Calculated properties

CaAg2SiTe4 in I-42m
functional: DFT-HSE06
computed band gap: 1.9 eV